Computed values

At the r²SCAN+U shifted to the HSE06 gap level, In3V2F9 in R-3c shows a photon energy hν at the 1 per micron onset of direct absorption of 3.36 eV, a calculated onset–gap separation (E_onset − E_gap) of 0.03 eV, a photon energy hν at the 10 per micron onset of direct absorption of 5.46 eV, a coefficient of direct absorption for 589 nm light of 0.00 per μm and a η_max of an ideal 0.5 μm thick solar cell (direct transitions only) of 0.6 %.
According to r²SCAN shifted to the HSE06 gap, Na2Pb2(CO3)3 in Amm2 has a photon energy hν at the 1 per micron onset of direct absorption of 5.39 eV, a calculated onset–gap separation (E_onset − E_gap) of 0.53 eV, a photon energy hν at the 10 per micron onset of direct absorption of 5.62 eV, a coefficient of direct absorption for 589 nm light of 0.00 per μm and a η_max of an ideal 0.5 μm thick solar cell (direct transitions only) of 0.0 %.
At the r²SCAN shifted to the HSE06 gap level, Na2SiS3 in P2_1/c shows a photon energy hν at the 1 per micron onset of direct absorption of 4.71 eV, a calculated onset–gap separation (E_onset − E_gap) of 0.12 eV, a photon energy hν at the 10 per micron onset of direct absorption of 4.95 eV, a coefficient of direct absorption for 589 nm light of 0.00 per μm and a η_max of an ideal 0.5 μm thick solar cell (direct transitions only) of 0.0 %.
At the r²SCAN+U shifted to the HSE06 gap level, Mg30CoMnO32 in P4/mmm shows a photon energy hν at the 1 per micron onset of direct absorption of 5.05 eV, a calculated onset–gap separation (E_onset − E_gap) of 1.22 eV, a photon energy hν at the 10 per micron onset of direct absorption of 5.09 eV, a coefficient of direct absorption for 589 nm light of 0.00 per μm and a η_max of an ideal 0.5 μm thick solar cell (direct transitions only) of 0.0 %.
According to r²SCAN+rVV10 shifted to the HSE06 gap, C6H8AgIN2 in P-1 has a photon energy hν at the 1 per micron onset of direct absorption of 3.44 eV, a calculated onset–gap separation (E_onset − E_gap) of 0.01 eV, a photon energy hν at the 10 per micron onset of direct absorption of 4.35 eV, a coefficient of direct absorption for 589 nm light of 0.00 per μm and a η_max of an ideal 0.5 μm thick solar cell (direct transitions only) of 1.1 %.
At the r²SCAN shifted to the HSE06 gap level, TlH2PO4 in P2_1/c shows a photon energy hν at the 1 per micron onset of direct absorption of 5.61 eV, a calculated onset–gap separation (E_onset − E_gap) of 0.09 eV, a photon energy hν at the 10 per micron onset of direct absorption of 6.17 eV, a coefficient of direct absorption for 589 nm light of 0.00 per μm and a η_max of an ideal 0.5 μm thick solar cell (direct transitions only) of 0.0 %.
At the r²SCAN+rVV10 shifted to the HSE06 gap level, Rb3BiCl6 in P2_1/c shows a photon energy hν at the 1 per micron onset of direct absorption of 5.15 eV, a calculated onset–gap separation (E_onset − E_gap) of 0.04 eV, a photon energy hν at the 10 per micron onset of direct absorption of 5.23 eV, a coefficient of direct absorption for 589 nm light of 0.00 per μm and a η_max of an ideal 0.5 μm thick solar cell (direct transitions only) of 0.0 %.
According to r²SCAN shifted to the HSE06 gap, Gd3ScO6 in Cmc2_1 has a photon energy hν at the 1 per micron onset of direct absorption of 5.50 eV, a calculated onset–gap separation (E_onset − E_gap) of 0.27 eV, a photon energy hν at the 10 per micron onset of direct absorption of 6.08 eV, a coefficient of direct absorption for 589 nm light of 0.00 per μm and a η_max of an ideal 0.5 μm thick solar cell (direct transitions only) of 0.0 %.
According to r²SCAN shifted to the HSE06 gap, KBe2ScF8 in C2/m has a photon energy hν at the 1 per micron onset of direct absorption of 8.50 eV, a calculated onset–gap separation (E_onset − E_gap) of 0.06 eV, a photon energy hν at the 10 per micron onset of direct absorption of 9.57 eV, a coefficient of direct absorption for 589 nm light of 0.00 per μm and a η_max of an ideal 0.5 μm thick solar cell (direct transitions only) of 0.0 %.
According to r²SCAN+rVV10 shifted to the HSE06 gap, Cs2US2F2 in C2/m has a photon energy hν at the 1 per micron onset of direct absorption of 3.18 eV, a calculated onset–gap separation (E_onset − E_gap) of 0.08 eV, a photon energy hν at the 10 per micron onset of direct absorption of 3.73 eV, a coefficient of direct absorption for 589 nm light of 0.00 per μm and a η_max of an ideal 0.5 μm thick solar cell (direct transitions only) of 2.3 %.
At the r²SCAN+rVV10 shifted to the HSE06 gap level, C13H16AgClN2 in P-1 shows a photon energy hν at the 1 per micron onset of direct absorption of 4.67 eV, a calculated onset–gap separation (E_onset − E_gap) of 0.05 eV, a photon energy hν at the 10 per micron onset of direct absorption of 5.07 eV, a coefficient of direct absorption for 589 nm light of 0.00 per μm and a η_max of an ideal 0.5 μm thick solar cell (direct transitions only) of 0.0 %.
According to r²SCAN shifted to the HSE06 gap, Al2(CN2)3 in R-3c has a photon energy hν at the 1 per micron onset of direct absorption of 4.74 eV, a calculated onset–gap separation (E_onset − E_gap) of 0.56 eV, a photon energy hν at the 10 per micron onset of direct absorption of 5.36 eV, a coefficient of direct absorption for 589 nm light of 0.00 per μm and a η_max of an ideal 0.5 μm thick solar cell (direct transitions only) of 0.0 %.
According to r²SCAN shifted to the HSE06 gap, LiVO2(IO3)2 in P2_1/c has a photon energy hν at the 1 per micron onset of direct absorption of 4.28 eV, a calculated onset–gap separation (E_onset − E_gap) of 0.10 eV, a photon energy hν at the 10 per micron onset of direct absorption of 4.46 eV, a coefficient of direct absorption for 589 nm light of 0.00 per μm and a η_max of an ideal 0.5 μm thick solar cell (direct transitions only) of 0.0 %.
According to r²SCAN shifted to the HSE06 gap, KTaTeO6 in P-31c has a photon energy hν at the 1 per micron onset of direct absorption of 4.81 eV, a calculated onset–gap separation (E_onset − E_gap) of 0.68 eV, a photon energy hν at the 10 per micron onset of direct absorption of 5.36 eV, a coefficient of direct absorption for 589 nm light of 0.00 per μm and a η_max of an ideal 0.5 μm thick solar cell (direct transitions only) of 0.0 %.
According to r²SCAN shifted to the HSE06 gap+SOC, UO2(SeO4) in P2_1/c has a photon energy hν at the 1 per micron onset of direct absorption of 4.05 eV, a calculated onset–gap separation (E_onset − E_gap) of 0.04 eV, a photon energy hν at the 10 per micron onset of direct absorption of 4.49 eV, a coefficient of direct absorption for 589 nm light of 0.00 per μm and a η_max of an ideal 0.5 μm thick solar cell (direct transitions only) of 0.0 %.
According to r²SCAN+rVV10 shifted to the HSE06 gap, KPtPS4 in I4/mcm has a photon energy hν at the 1 per micron onset of direct absorption of 3.48 eV, a calculated onset–gap separation (E_onset − E_gap) of 0.68 eV, a photon energy hν at the 10 per micron onset of direct absorption of 3.63 eV, a coefficient of direct absorption for 589 nm light of 0.00 per μm and a η_max of an ideal 0.5 μm thick solar cell (direct transitions only) of 1.3 %.
At the r²SCAN+rVV10 shifted to the HSE06 gap level, Cs2PdBrCl3 in Amm2 shows a photon energy hν at the 1 per micron onset of direct absorption of 4.13 eV, a calculated onset–gap separation (E_onset − E_gap) of 1.04 eV, a photon energy hν at the 10 per micron onset of direct absorption of 4.57 eV, a coefficient of direct absorption for 589 nm light of 0.00 per μm and a η_max of an ideal 0.5 μm thick solar cell (direct transitions only) of 0.3 %.
According to r²SCAN+rVV10 shifted to the HSE06 gap, Na2MgGeBr6 in R3 has a photon energy hν at the 1 per micron onset of direct absorption of 4.13 eV, a calculated onset–gap separation (E_onset − E_gap) of 0.19 eV, a photon energy hν at the 10 per micron onset of direct absorption of 4.17 eV, a coefficient of direct absorption for 589 nm light of 0.00 per μm and a η_max of an ideal 0.5 μm thick solar cell (direct transitions only) of 0.0 %.
At the r²SCAN shifted to the HSE06 gap level, BiMg2AlO6 in R3 shows a photon energy hν at the 1 per micron onset of direct absorption of 3.18 eV, a calculated onset–gap separation (E_onset − E_gap) of 0.12 eV, a photon energy hν at the 10 per micron onset of direct absorption of 3.65 eV, a coefficient of direct absorption for 589 nm light of 0.00 per μm and a η_max of an ideal 0.5 μm thick solar cell (direct transitions only) of 2.8 %.
According to r²SCAN+rVV10 shifted to the HSE06 gap, EuICl in Pnma has a photon energy hν at the 1 per micron onset of direct absorption of 3.28 eV, a calculated onset–gap separation (E_onset − E_gap) of 0.17 eV, a photon energy hν at the 10 per micron onset of direct absorption of 4.12 eV, a coefficient of direct absorption for 589 nm light of 0.00 per μm and a η_max of an ideal 0.5 μm thick solar cell (direct transitions only) of 2.2 %.
At the r²SCAN shifted to the HSE06 gap+SOC level, Sillén-type BaBiO2Br in Cmcm shows a photon energy hν at the 1 per micron onset of direct absorption of 4.38 eV, a calculated onset–gap separation (E_onset − E_gap) of 0.48 eV, a photon energy hν at the 10 per micron onset of direct absorption of 4.63 eV, a coefficient of direct absorption for 589 nm light of 0.00 per μm and a η_max of an ideal 0.5 μm thick solar cell (direct transitions only) of 0.0 %.
At the r²SCAN+U+rVV10 shifted to the HSE06 gap level, Pb2MnBr6 in C2/m shows a photon energy hν at the 1 per micron onset of direct absorption of 3.91 eV, a calculated onset–gap separation (E_onset − E_gap) of 0.22 eV, a photon energy hν at the 10 per micron onset of direct absorption of 4.30 eV, a coefficient of direct absorption for 589 nm light of 0.00 per μm and a η_max of an ideal 0.5 μm thick solar cell (direct transitions only) of 0.1 %.
According to r²SCAN shifted to the HSE06 gap+SOC, Cs4PbCl6 in R-3c has a photon energy hν at the 1 per micron onset of direct absorption of 4.47 eV, a calculated onset–gap separation (E_onset − E_gap) of 0.00 eV, a photon energy hν at the 10 per micron onset of direct absorption of 4.47 eV, a coefficient of direct absorption for 589 nm light of 0.00 per μm and a η_max of an ideal 0.5 μm thick solar cell (direct transitions only) of 0.0 %.
At the r²SCAN+rVV10 shifted to the HSE06 gap level, Cs2PdBr3Cl in Amm2 shows a photon energy hν at the 1 per micron onset of direct absorption of 3.68 eV, a calculated onset–gap separation (E_onset − E_gap) of 0.82 eV, a photon energy hν at the 10 per micron onset of direct absorption of 3.91 eV, a coefficient of direct absorption for 589 nm light of 0.00 per μm and a η_max of an ideal 0.5 μm thick solar cell (direct transitions only) of 1.0 %.
At the r²SCAN shifted to the HSE06 gap level, Ba3CePu2O9 in P-3m1 shows a photon energy hν at the 1 per micron onset of direct absorption of 3.19 eV, a calculated onset–gap separation (E_onset − E_gap) of 0.02 eV, a photon energy hν at the 10 per micron onset of direct absorption of 3.78 eV, a coefficient of direct absorption for 589 nm light of 0.00 per μm and a η_max of an ideal 0.5 μm thick solar cell (direct transitions only) of 0.8 %.
At the r²SCAN+rVV10 shifted to the HSE06 gap level, C15H9BrCrO3 in P-1 shows a photon energy hν at the 1 per micron onset of direct absorption of 3.73 eV, a calculated onset–gap separation (E_onset − E_gap) of 0.04 eV, a photon energy hν at the 10 per micron onset of direct absorption of 3.81 eV, a coefficient of direct absorption for 589 nm light of 0.00 per μm and a η_max of an ideal 0.5 μm thick solar cell (direct transitions only) of 0.4 %.
At the r²SCAN+U shifted to the HSE06 gap level, Sc4V2O9 in P-3c1 shows a photon energy hν at the 1 per micron onset of direct absorption of 3.04 eV, a calculated onset–gap separation (E_onset − E_gap) of 0.09 eV, a photon energy hν at the 10 per micron onset of direct absorption of 4.46 eV, a coefficient of direct absorption for 589 nm light of 0.00 per μm and a η_max of an ideal 0.5 μm thick solar cell (direct transitions only) of 2.3 %.
At the r²SCAN shifted to the HSE06 gap level, Y2OS2 in P2_1/c shows a photon energy hν at the 1 per micron onset of direct absorption of 3.71 eV, a calculated onset–gap separation (E_onset − E_gap) of 0.13 eV, a photon energy hν at the 10 per micron onset of direct absorption of 4.16 eV, a coefficient of direct absorption for 589 nm light of 0.00 per μm and a η_max of an ideal 0.5 μm thick solar cell (direct transitions only) of 0.5 %.
At the r²SCAN shifted to the HSE06 gap level, NaDyP2S6 in P-1 (remark: 4f levels left out) shows a photon energy hν at the 1 per micron onset of direct absorption of 3.77 eV, a calculated onset–gap separation (E_onset − E_gap) of 0.20 eV, a photon energy hν at the 10 per micron onset of direct absorption of 4.21 eV, a coefficient of direct absorption for 589 nm light of 0.00 per μm and a η_max of an ideal 0.5 μm thick solar cell (direct transitions only) of 0.4 %.
According to r²SCAN+rVV10 shifted to the HSE06 gap, Ba3SeS2 in Immm has a photon energy hν at the 1 per micron onset of direct absorption of 3.11 eV, a calculated onset–gap separation (E_onset − E_gap) of 0.16 eV, a photon energy hν at the 10 per micron onset of direct absorption of 3.42 eV, a coefficient of direct absorption for 589 nm light of 0.00 per μm and a η_max of an ideal 0.5 μm thick solar cell (direct transitions only) of 3.2 %.
According to r²SCAN shifted to the HSE06 gap, KLaO2 in R-3m has a photon energy hν at the 1 per micron onset of direct absorption of 5.25 eV, a calculated onset–gap separation (E_onset − E_gap) of 0.02 eV, a photon energy hν at the 10 per micron onset of direct absorption of 5.64 eV, a coefficient of direct absorption for 589 nm light of 0.00 per μm and a η_max of an ideal 0.5 μm thick solar cell (direct transitions only) of 0.0 %.
According to r²SCAN shifted to the HSE06 gap, NaSr4F10 in C2/m has a photon energy hν at the 1 per micron onset of direct absorption of 3.44 eV, a calculated onset–gap separation (E_onset − E_gap) of 0.00 eV, a photon energy hν at the 10 per micron onset of direct absorption of 3.55 eV, a coefficient of direct absorption for 589 nm light of 0.00 per μm and a η_max of an ideal 0.5 μm thick solar cell (direct transitions only) of 1.5 %.